compound, space group, case, functional, calculated widest gap in the density of states around EF [eV], calculated energy gap between occupied and unoccupied states [eV]
Ba1 Br2 Hg1 O2 Pb1, Cm, "neutral lead monovacancy, 28-atom host supercell", HSE06, 2.470, 1.471